(001) monoclinic AgB4O6F surface (C2), F-terminated, with B beneath, from the bulk band edges by r²SCAN -> conduction band minimum below the vacuum level 3.60 eV